Calculated properties

When butanal adsorbed on α-cristobalite SiO2(101) with 4.9 single silanols per nm² (molecular adsorbate, areal density 0.61 nm⁻²) is calculated with rev-vdW-DF2//r²SCAN+rVV10 (remark: the same calculation in r2SCAN+rVV10 missed its lab check; at best metastable, as a reacted form is lower in r2SCAN+rVV10), the adsorption energy E$_{ads}$ (negative = exothermic) is -0.80 eV.
When the gas-phase dissociative ionization e⁻ + Mo(O2CH)3 → Mo(O2CH)2 + O2CH⁺ (rearranged) + 2 e⁻ is calculated with ωB97M-V//ωB97X-D3(BJ) (remark: not checked against measurements), the E$_{th}$ (thermochemical, 0 K) is 11.67 eV.
When gaseous ZrF2(OH) (name: difluoro(hydroxo)zirconium) is calculated with ωB97X-D3(BJ), the E$_{ZPE}$ is 0.436 eV, the lowest harmonic frequency is 59 cm⁻¹ and the highest harmonic frequency ω$_{max}$ is 4006 cm⁻¹.
We ran DFT-r2SCAN on an O atom (bonded to 3 In and 1 Zn; 2.59 Å from the defect) at an O vacancy holding one H (charge -1; as H on metal; the missing O was bonded to 3 In and 1 Ga; nearest metals In at 2.2 Å, In at 2.2 Å, Ga at 2.6 Å, In at 2.9 Å and In at 3.0 Å) in amorphous In-Ga-Zn-O (In:Ga:Zn = 4:1:1) (remark: such values missed their lab check; a learned potential made the glass; metals trap two of the electrons, and in HSE06 such forms are almost never as stable as charge +1; includes a lasting rearrangement of the glass) and found that its ¹⁷O NMR quadrupolar coupling parameter C_Q is 3.31 MHz and its quadrupolar asymmetry parameter η$_{Q}$ is 0.29.
We ran DFT-r2SCAN on fcc Al(111) with 8.1 C atoms per nm², deposited at random and annealed (mean of 2 samples, 111 Å² surface cell) and found that its mean Al-C bond length between added atoms and substrate is 2.02 angstrom.
We ran CCSD(T) with measured sublimation enthalpies and rev-vdW-DF2's formation energy of the solid on the 1:1 reaction of gaseous Ni(PF$_{3}$)$_{4}$ and SiH$_{2}$Cl$_{2}$ yielding solid NiSi plus 4 PF$_{3}$ and 2 HCl in the gas phase and found that its heat of reaction at 298 K (ΔH) is 2.14 eV.
When the gas-phase dissociative electron attachment e⁻ + HfCl2(OMe)2 → HfCl2(OMe)⁻ + OCH3 is calculated with r²SCAN-D4//ωB97X-D3(BJ) (remark: not checked against measurements), the E$_{th}$ (thermochemical, 0 K) is 4.30 eV.
We ran RPBE//rev-vdW-DF2 on the surface reaction SiN(CH$_{3}$)$_{2}$* + H* → HN(CH$_{3}$)$_{2}$* + Si* on the Si-terminated NiSi$_{2}$(111) surface (remark: not checked against measurements) and found that its energy change of the surface reaction, each species adsorbed on its own is -0.16 eV.